Calculated properties

At the rev-vdW-DF2 level, cyclo-[CH2CHCHCHCHCH] on Si-terminated Mo3Si(110) (remark: this method missed its lab check) shows a formation energy (against CH4(g) and H2(g)) of 5.34 eV.
At the r²SCAN+rVV10//rev-vdW-DF2 level, SiF on the (111) surface of rhodium (remark: the same calculation in rev-vdW-DF2 missed its lab check; the slab's lower magnetic state isn't used) shows a formation energy (against HF(g), SiH4(g) and H2(g)) of -3.36 eV.
At the rev-vdW-DF2 level, Mo(CH2CHCH2)Cp(CO) adsorbed on Mo(321) (remark: this method missed its lab check) shows a formation energy (against Mo(s), CH4(g), H2O(g) and H2(g)) of 5.59 eV.
At the HISS level, an O vacancy near the interface of amorphous Al2O3 on bixbyite In2O3(001) (1.9 Å into the amorphous Al2O3 from interface 1, at a site bonded to 3 Al, Fermi level at the VBM of bixbyite In2O3, against O2 molecules) (remark: one site in one model; not checked against measurements) shows a formation energy (charge 0) of 6.40 eV.
According to rev-vdW-DF2, adsorbed CCNH2 on Ni/Si-terminated NiSi(111) (remark: this method missed its lab check) has a formation energy (against CH4(g), NH3(g) and H2(g)) of 2.81 eV.
According to DFT-HSE06, the self-trapped-hole peroxide state (q = +2) in a-In-Ga-Zn-O with In:Ga:Zn = 3:1:1 (on atoms within a few Å of an O site at the VBM, initially bonded to Zn (1.88 Å), Zn (1.97 Å) and In (2.09 Å), EF at the CBM, relative to the defect-free film) (remark: a learned potential made the glass; not checked against measurements, and a related check on crystals missed; one site in one model) has a formation energy (charge +2) of 3.18 eV.
According to r²SCAN+rVV10//rev-vdW-DF2, cyclo[C(CHCH2)CCHCHCH](ads) on Ru(10-15) (remark: the same calculation in rev-vdW-DF2 missed its lab check) has a formation energy (against CH4(g) and H2(g)) of 5.65 eV.
According to optB88-vdW//rev-vdW-DF2, TiCpCl adsorbed on Si-terminated C54-TiSi2(111) (remark: the same calculation in rev-vdW-DF2 missed its lab check) has a formation energy (against Ti(s), CH4(g), HCl(g) and H2(g)) of 2.14 eV.
At the HSE06 (relaxed in HSE06) level, (O2)_i in amorphous In–Ga–Zn–O (In:Ga:Zn = 4:2:3) (EF at CBM, vs. O2(g), site bordering a void, molecular O2 with S = 1 for q = 0, one O without metal bonds, the other with O–In bond length 2.59 Å) (remark: a learned potential made the glass; not checked against measurements, and a related check on crystals missed; without dispersion; one site in one model; includes a lasting rearrangement of the glass) shows a formation energy (charge -1) of 0.20 eV.
According to DD-PBE0, F on O's site in amorphous Ga-Zn oxide (Ga:Zn = 1:2) (at an O site originally bonded to Ga at 1.86 Å, Ga at 1.87 Å, Zn at 2.00 Å, Fermi level at the conduction band minimum, against ½F2 and ½O2) (remark: a learned potential made the glass; not checked against measurements; one site in one model; includes a lasting rearrangement of the glass) has a formation energy (charge -1) of 0.12 eV.
At the DFT-HSE06 level, an interstitial O2 molecule in amorphous Ga2O3 (at a site beside a void where it rests at charge 0 as a triplet O2 molecule, with O bonded to no metal, and O bonded to no metal, Fermi level at the conduction band minimum, against O2 gas) (remark: a learned potential made the glass; not checked against measurements, and a related check on crystals missed; without dispersion; one site in one model) shows a formation energy (charge 0) of 0.61 eV, a formation energy (charge -1) of -0.47 eV and a formation energy (charge -2) of -1.22 eV.
At the HISS level, interstitial H near the interface of SiO2 on the polar faces of 4H-SiC (1.5 Å into the amorphous SiO2 from interface 2, the C face, (000-1), of 4H-SiC against SiO2, bonded to 2 O at charge +1, bonded to 1 O at charge -1, Fermi level at the VBM of 4H-SiC, against H2 molecules) (remark: one site in one model; not checked against measurements) shows a formation energy (charge +1) of -1.34 eV.
At the RPBE//rev-vdW-DF2 level, Al(N(CH3)2)(iPr-amd) adsorbed on Al-terminated θ-CuAl2(001) (iPr-amd: N,N'-diisopropylacetamidinate) (remark: the same calculation in rev-vdW-DF2 missed its lab check) shows a formation energy (against Al(s), CH4(g), NH3(g) and H2(g)) of 9.42 eV.
At the rev-vdW-DF2 level, surface-bound CH on PtSi (011) in the b < a < c axis setting, Si-terminated (remark: this method missed its lab check; the surface itself rearranges) shows a formation energy (against CH4(g) and H2(g)) of 2.04 eV.
According to DD-PBE0, O interstitial in low-density amorphous InGaZnO4 (5.24 g/cm³) (at a site where it rests at charge 0 as a peroxide ion, with O bonded to Ga at 1.91 Å, Ga at 1.95 Å, and O bonded to In at 2.17 Å, Fermi level at the conduction band minimum, against ½O2) (remark: a learned potential made the glass; not checked against measurements, and a related check on crystals missed; one site in one model) has a formation energy (charge 0) of 1.19 eV and a formation energy (charge -2) of -1.80 eV.
According to RPBE//rev-vdW-DF2, CH3CH2CH adsorbed on Si-terminated NiSi2(111) (remark: the same calculation in rev-vdW-DF2 missed its lab check) has a formation energy (against CH4(g) and H2(g)) of 3.18 eV.